Calculated properties

Crystal; Space group; Theory; Remark; Elastic tensor component C11 [GPa]; Elastic tensor component C12 [GPa]; Elastic tensor component C13 [GPa]; Elastic tensor component C33 [GPa]; Elastic tensor component C44 [GPa]
CaZn3Se3Te; R3m; GGA-PBEsol; doubtful: the cell is unstable against strain in DFT; 61.73; 48.64; 31.94; 97.83; -72.90